DFT results

[DFT (r2SCAN)] Re₇Zr₂N₁₄ (space group C222₁): modulus of elasticity in shear = 137 GPa, E-modulus = 343 GPa
[DFT (r2SCAN)] Ru₂Bi₅O₁₂ (space group C2/m): total magnetic moment per atom = 0.00 μ_B/atom
[r2SCAN+U] MnAs2O6 (space group P63/mcm): total magnetic moment per atom = 0.00 μ_B/atom
[r2SCAN+rVV10] ZnK₂H₂Te (space group Pmmn): density ρ = 3.03 g/cm³, energy relative to competing phases = 7 meV per atom, E_coh = 2.40 eV/atom
[DD-r2SCANH with spin-orbit coupling] ordered inverse spinel SnMg₂O₄ (space group P4₁22): calculated VBM–CBM gap = 6.38 eV
[DFT (r2SCAN)] Ag₃₅Ac (space group P6̄m2): volume per atom = 18.0 Å^3/atom
[DFT (r2SCAN)] Ca₃Si₂Te₆ (space group P3̄1c): total magnetic moment per atom = 0.00 μ_B/atom
[r2SCAN+rVV10] Cs₇AsTe₂ (space group P2₁/m): total magnetic moment per atom = 0.00 μ_B/atom